Within r2SCAN, ScYO4 (space group Cm) is found to have a mean distance d_avg of the 7 nearest atoms from the Sc site of 2.209 Å.